{"formula": "missing O atom with H added, near the boundary of amorphous HfO₂ on amorphous In₂O₃", "case": "z = 2.0 Å into amorphous HfO₂, with z = 0 at interface 1", "xc": "HISS", "remark": "one site in one model; one charge is only metastable; the passivant doesn't stay bonded at the defect; the same calculation in HSE06 missed its lab check", "transition level above valence band of amorphous In2O3 (+3/+1) [eV]": 3.60}